According to SevenNet-l3i5 (machine-learned potential), SnGa2Ti2Ge (No. 99) (+0.5% uniaxial strain along [110]) has a V/N of 18.0 A^3/atom. At the PBEsol level, a sheet of BiSb3Se4Te2 shows a theoretical smallest valence-to-conduction band gap at the same k-point of 1.100 eV. According to r2SCAN, AlLi2Ti (No. 225) has a c44 of 78.74 GPa, a Voigt-Reuss-Hill Poisson ratio ν_VRH of 0.182, an aggregate compressional wave velocity VP of 7.164 km s⁻¹, a transverse sound velocity vt of the polycrystalline aggregate of 4.466 km s⁻¹ and a Debye temperature from elastic wave velocities of 598.2 K. At the MACE-MPA-0+D3(BJ) (machine-learned potential) level, HfSnSe4 (P-3m1) (-1.6% biaxial strain in the (0001) plane) shows a V/N of 24.5 A^3/atom. According to PBEsol, FeB-type TiSi (-0.8% biaxial strain in the (010) plane) has a DOS within ~0.2 eV of EF of 0.282 states/eV per atom, an E(ε) − E(0) of 1.864 meV/atom and a direction-averaged in-plane stress σip (positive for tension) of -2.461 GPa. According to r2SCAN, Ga4PAs2Sb (No. 156) (remark: without LO-TO splitting) has an ω_max(Γ) of 353 cm⁻¹. According to r2SCAN, Nb3VN4 (No. 166) (at 4 GPa) has a V/N of 10.1 A^3/atom. At the PBE level, GaN (No. 225) (on the lattice of ScN) shows an incompressibility of 77 GPa. When unstrained GaN (hexagonal, P63mc) is measured, the bulk modulus is 188 GPa.